Calculated properties

Compound & Case & Functional & Result \\
\hline
second transition state of Si-Si bond rupture in Si(SiH3)(OH)2-SiH3, modelling silicon, by OH⁻(aq) & 1 further explicit water, etchant at 1 mol/L, associative path; at this point: Si-Si breaks & B3LYP-D4/C-PCM & Si-Si distance (bond to the leaving group) 2.955 Å; magnitude of the imaginary frequency 110 cm-1 \\
second transition state in the aqueous oxidation of the Si-Si bond of SiH-Si under the dimer of a nine-atom cage cut from Si(100) and capped with H (a cluster model of silicon) by peracetic acid & 3 further explicit waters, etchant at 1 mol/L, multistep oxidation; at this point: Si-O forms, Si-Si breaks and O-O breaks & B3LYP-D4/C-PCM & Si-Si distance (bond to the leaving group) 2.446 Å; magnitude of the imaginary frequency 469 cm-1; Si-O distance (forming bond) 2.604 Å; angle between the forming bond and the bond to the leaving group 42 degrees \\
the third intermediate in the aqueous cleavage of the Si-Si bond of SiH3-SiH3 (a cluster model of silicon) by F⁻ & 6 further explicit waters, etchant at 1 mol/L, associative path; at this point: with the bond broken and a new group on the center & B3LYP-D4/C-PCM & Si-Si distance (bond to the leaving group) 6.334 Å \\